DFT results

According to r2SCAN, Na2 Te2 Zn1 in No. 72 has a bulk elastic modulus of 23 GPa.